| Crystal | Space group | Case | Functional | Remark | Result | experiment |
|---|---|---|---|---|---|---|
| rhombohedral RuPt | R-3m | Ag_Ru defect, +1% biaxial strain in the (0001) plane (cubic {111}), 1 in 16 substituted | PBEsol | - | near-Fermi-level density of states (DOS, window half-width ≈ 0.4 eV) 1.251 states/eV per atom | - |
| BaZrAl4Si3Ge | Pm | - | vdW-DF-C09 | - | average volume per atom 21.0 Å^3/atom | - |
| rhombohedral GaAl₂N₃ | R3 | Sn_Ga defect (site 1 of 2), site fraction 1/8 | LDA | doubtful | net magnetic moment of the simulation cell (spin only) 0.481 Bohr magnetons; max. atomic spin moment m_s 0.071 Bohr magnetons | - |
| cubic SrF2 | Fm-3m | (111) surface, 13.3 Å film | WC | doubtful: it includes the strain energy of another functional's geometry | surface energy γ 0.36 J m-2 | surface energy 0.356 J/m² (single crystal, (111) face, cleavage) |
| orthorhombic HfTiCSi | Pmc2₁ | - | PBE | - | average volume per atom 13.3 Å^3/atom | - |
| rhombohedral Cu₅Zn₂ | R-3m | (11-20) slab, thickness t = 6.6 Å | PBE | - | near-Fermi-level density of states (DOS, window half-width ≈ 0.2 eV) 0.388 states/eV per atom | - |
| WSeTe | P-3m1 | sheet, 2 layers | HSE06@PBE | - | theoretical smallest valence-to-conduction band gap at the same k-point 1.985 eV | - |
| trigonal FeNiCu | P3m1 | Cr_Fe defect, site fraction 1/9 | PBEsol | doubtful | substitutional energy 0.21 eV | - |
| trigonal Ga₃Sc₂AlN₆ | P31m | (10-10) slab, thickness t = 9.9 Å | PBEsol | - | surface energy γ 1.55 J m-2 | - |
| Bi₆Te₅SSe₃ | - | 2D sheet | r2SCAN+D3(BJ) | doubtful | E_vac − E_VBM 6.21 eV | - |
| orthorhombic Fe₂AlB₂ | Cmmm | (100) slab, thickness t = 4.3 Å | LDA | - | near-Fermi-level density of states (DOS, window half-width ≈ 0.2 eV) 0.898 states/eV per atom; electron spin polarization in an energy window around E_F -34.96 %; max. atomic spin moment m_s 1.043 Bohr magnetons | - |
| NdOI | P4/nmm | sheet, 1 layer | PBE+D3(BJ) | - | cleavage energy E_cl 0.32 J m-2 | - |